Calculated properties

compound & system & theory & remark & initial-state Ga 1s core-level binding energy shift relative to the Ga average in the defect-free film [eV] & defect-induced initial-state shift in the Ga 1s binding energy of the same atom [eV] \\
\hline
InGaZnO$_4$ in the amorphous phase & Ga atom (bonded to 4 O; 3.71 Å from the defect) at an O vacancy (charge +2; the missing O was bonded to 1 In, 1 Ga and 1 Zn; nearest metals Ga at 2.1 Å, Zn at 2.1 Å, In at 2.5 Å, Ga at 3.0 Å and Zn at 3.4 Å) & r2SCAN meta-GGA & not checked against measurements; a learned potential made the glass; without the cell's charged background, about 0.2 eV higher per unit of positive charge; with the core hole its sign may differ & -0.03 & 0.16 \\